Computed values

Calculations on the transition state for the gas-phase protolysis reaction Ga(CH$_3$)(OH)$_2$ + H$_2$O → Ga(OH)$_3$ + CH$_4$ (singlet path) with ωB97X-D3(BJ) yield a Ga-C distance (breaking bond) of 2.17 Å, a Ga-C Mayer bond order (breaking bond) of 0.59, a H-O distance (breaking bond) of 1.26 Å, a H-O Mayer bond order (breaking bond) of 0.41, a Ga-O distance (forming bond) of 1.95 Å and a Ga-O Mayer bond order (forming bond) of 0.64.